Calculated properties

Compound; Space group; System; Functional; Remark; Surface energy γ [J/m^2]; lab value
KNaRu3As3; P4mm; (001) surface; r²SCAN+rVV10; -; 0.23; -
Ba12Ni7; R-3m; (10-10) surface plane; r2SCAN; perhaps lowered by a distortion; 0.31; -
TiNiBi; F-43m; (311) surface plane; r²SCAN+rVV10; -; 1.26; -
Hf2Sb; I4/mmm; (001) surface plane; r²SCAN+rVV10; -; 1.17; -
CuReO4; I-4; (114) surface; r²SCAN+rVV10; perhaps lowered by a distortion; 0.49; -
RhIrO3; P21/c; (10-2) surface; r2SCAN; -; 1.77; -
LaPdGe2; Cmcm; (111) surface plane; r2SCAN; -; 1.07; -
CsCu3O2; P-3m1; (0001) surface plane, alternative termination; r²SCAN+rVV10; may be polar; 0.75; -
CuMo6S8; P1; (010) surface plane; r2SCAN; -; 0.48; -
alpha-Al2O3; -; (01-15) surface plane; r2SCAN; -; 2.26; Al2O3 (R-3c): mean surface energy = 1 J/m² (from equilibrium with liquid nickel, sessile drop)
CeZrRe3Ru; P-3m1; (0001) surface; PBE; -; 1.72; -
CeRh2Si2; I4/mmm; (001) surface plane; PBE; -; 1.51; -